First-principles data

Compound	Case	Functional	Remark	Result
a-Ta2O5 (4.7 OH/nm²)	surface O atom (bonded to H and Ta, and to Ta of the adsorbate; 2.2 Å below the adsorbate-free surface's top heavy atom) beside the adsorbed product of the step O-H* + Ta(NtBu)(NEt2)3 → O-Ta(NtBu)(NEt2)2* + HNEt2, 0.79 nm⁻² coverage	r2SCAN ΔSCF on r2SCAN+rVV10 geometries	its lab check passed, but had no case like this; one small patch, and a learned potential made the glass; the surface is metastable, as it has a lower form; the product may have lower forms	core-level O 1s binding energy (from the vacuum level of the adsorbate-free surface, calibrated to one measured line) 536.08 eV; core-level O 1s binding-energy shift (relative to the substrate's own line) 0.85 eV; initial-state part of the O 1s shift (relative to the substrate's own line) 0.06 eV; final-state (screening) part of the O 1s shift (relative to the substrate's own line) 0.79 eV
bare monoclinic HfO2(001)	O atom (in C3H7O; bonded to C, and to Hf of the surface; accepting an H bond from O) of reacted iPrOH (split into C3H7O (on Hf) and H (on O)), coverage 0.95 per nm²	r2SCAN ΔSCF on r2SCAN+rVV10 geometries	its lab check passed, but had no case like this; the surface is metastable, as it has a lower form; other products may be lower	core-level O 1s binding energy (from the vacuum level of the adsorbate-free surface, calibrated to one measured line) 536.65 eV; core-level O 1s binding-energy shift (relative to the substrate's own line) 0.60 eV; initial-state part of the O 1s shift (relative to the substrate's own line) 0.05 eV; final-state (screening) part of the O 1s shift (relative to the substrate's own line) 0.55 eV
amorphous SiO2 between TiN(001) electrodes with 1.7 more O per nm²	O atom (bonded to 2 Si at 1.57 to 1.59 Å with an angle of 154°; 2.5 Å from the defect's centre; 3.4 Å into the amorphous SiO2 from the electrode's outer plane) at interstitial O (1.8 Å into the amorphous SiO2 from the electrode's outer plane) in a stack	PBEsol ΔSCF on r2SCAN geometries	atoms' shifts narrowly missed their lab check; one small model of the interface; the oxide's binding energies are probably too high	core-level O 1s binding energy (from the Fermi level, calibrated to one measured line) 532.32 eV
β-Si3N4 (0001) facet functionalized with OH at 6.0/nm² and NH at 6.0/nm²	surface O atom (bonded to H and Si, and to Ga of the adsorbate; accepting an H bond from N, donating an H bond to N; 0.1 Å below the adsorbate-free surface's top heavy atom) beside intact adsorbed GaMe3, 0.67 nm⁻² coverage	PBEsol ΔSCF on r2SCAN+rVV10 geometries	its lab check passed, but had no case like this; the surface is metastable, as it has a lower form	core-level O 1s binding energy (from the vacuum level of the adsorbate-free surface, calibrated to one measured line) 538.04 eV
bare h-La2O3(0001)	surface O atom (bonded to 3 La, and to C of the adsorbate; 0.5 Å above the adsorbate-free surface's top heavy atom) beside intact adsorbed acetic acid, 0.83 nm⁻² coverage	PBEsol ΔSCF on r2SCAN+rVV10 geometries	its lab check passed, but had no case like this; at best metastable, as a reacted form is lower; a little less sure, as it converged slowly	core-level O 1s binding energy (from the vacuum level of the adsorbate-free surface, calibrated to one measured line) 535.36 eV
hydroxyl-covered wurtzite-type ZnO(0001) bearing 5.6 bridge-bonded OH groups per square nanometer	surface O atom (bonded to H and Zn, and to Ga of the adsorbate; donating an H bond to O; 0.6 Å above the adsorbate-free surface's top heavy atom; one of 2 alike) beside reacted GaEt3 (split into C4H10Ga (on O) and C2H5 (on Zn)), 0.92 nm⁻² coverage	PBEsol ΔSCF on r2SCAN+rVV10 geometries	its lab check passed, but had no case like this; the slab has an unscreened polarization field; the slab's own field lowers the top's lines by roughly 0.2 eV against the substrate's; other products may be lower	core-level O 1s binding energy (from the vacuum level of the adsorbate-free surface, calibrated to one measured line) 534.59 eV; core-level O 1s binding-energy shift (relative to the substrate's own line) 1.07 eV
hydroxylated α-quartz SiO2(0001) (9.7 geminal OH/nm²)	surface O atom (bonded to H and Si, and to In of the adsorbate; donating an H bond to O; 0.2 Å below the adsorbate-free surface's top heavy atom) beside the adsorbed product of the step O-H* + InMe3 → O-InMe2* + CH4, 0.70 nm⁻² coverage	HSE06 ΔSCF on r2SCAN+rVV10 geometries	its lab check passed, but had no case like this; the product may have lower forms	core-level O 1s binding energy (from the vacuum level of the adsorbate-free surface, calibrated to one measured line) 538.63 eV; core-level O 1s binding-energy shift (relative to the substrate's own line) 0.65 eV
hydroxylated α-Al2O3(0001) slab carrying 15.3 bridging OH groups per square nanometer of surface	O atom (in C10H14IrO4; bonded to C and Ir; O-C 1.28 Å, O-Ir 2.04 Å) of the adsorbed product of the step O-H* + Ir(acac)3 → O-Ir(acac)2* + Hacac, 0.73 nm⁻² coverage	r2SCAN ΔSCF on r2SCAN+rVV10 geometries	its lab check passed, but had no case like this; the product may have lower forms	core-level O 1s binding energy (from the vacuum level of the adsorbate-free surface, calibrated to one measured line) 535.33 eV; core-level O 1s binding-energy shift (relative to the substrate's own line) 1.09 eV; initial-state part of the O 1s shift (relative to the substrate's own line) 1.43 eV; final-state (screening) part of the O 1s shift (relative to the substrate's own line) -0.34 eV